| crystal | symmetry | case | functional | remark | γ_surf [J/m2] |
|---|---|---|---|---|---|
| Nb₂TaCN₂(010) slab | Imm2, no. 44 | 8.8 Å film | DFT-LDA | doubtful: it includes the strain energy of another functional's geometry | 1.83 |